stepped silicon (001)-(2×1) surface, rebonded SB edge structure, all other surface sites capped by H, reaction SiCl2(g) → SiCl2* (addition to dangling bonds; the Si atom bridges the two sites) at two neighbouring rebonded atoms at a step's foot (bare Si and bare Si), lateral cell area of 4.73 nm² by RPBE//r2SCAN+rVV10 (remark: not checked against measurements; one of the step's bonds has already formed) → adsorption energy prior to reaction, negative for binding -1.10 eV
α-cristobalite SiO2(101) with 4.9 single silanols per nm², reaction O-AlMe2* + NH2 → O-AlMe(CH2)* + NH3 (hydrogen abstraction by a radical; following O-H* + AlMe3 → O-AlMe2* + CH4; the grafted Al is bonded to one O and one OH of the surface), 1.63 nm² cell by rev-vdW-DF2//r2SCAN+rVV10 (remark: not checked against measurements; no other adsorption site was searched) → adsorption energy prior to reaction (negative values indicate binding) -0.43 eV